crystal	symmetry	theory	ωp [eV]	Fermi velocity vF (rms) [×10⁵ m/s]	product of resistivity and mean free path [×10⁻¹⁶ Ω m²]	minimum plasma energy ħω_p [eV]	maximum plasma energy ħω_p [eV]	product of resistivity and electron mean free path along the most favourable axis [×10⁻¹⁶ Ω m²]
intermetallic Tm₂Ni₂In	Cmmm	r²SCAN	4.63	5.72	13.8	2.88	5.45	9.91